Computed values

With r2SCAN, we obtain for the (100) face of Mn3Fe [I4/mmm] (3.5 Å film) (remark: doubtful: the cells may differ in a second way, such as a distortion that only some of them made, so their differences needn't come from the stated change) a workfunction of 3.82 eV.
Calculations on the (110) surface of TiNiSb [F-43m] (8.3 Å film) with v2-sregTM yield a workfunction of 4.44 eV.